First-principles data

Q: What does DFT (r2SCAN) give for tetragonal Pt₆NiSc [P4/mmm]?
A: The mean Bader charge (Sc) is 1.71 e, the mean Bader charge (Ni) is 0.59 e and the mean Bader charge (Pt) is -0.38 e.

Q: What does DFT (r2SCAN) give for MgPd3Sn [C2/c]?
A: The mean Bader charge (Mg) is 1.61 e, the mean Bader charge (Pd) is -0.71 e and the mean Bader charge (Sn) is 0.53 e.

Q: What does DFT (r2SCAN) give for rhombohedral AcGa₃B₄O₁₂ [R32]?
A: The mean Bader charge (Ga) is 2.09 e, the mean Bader charge (Ac) is 2.36 e, the mean Bader charge (B) is 2.42 e and the mean Bader charge (O) is -1.52 e.

Q: What does DFT (r2SCAN) give for trigonal La₆Ge₃S₁₄ [P3]?
A: The mean Bader charge (La) is 1.96 e, the mean Bader charge (Ge) is 1.23 e and the mean Bader charge (S) is -1.10 e.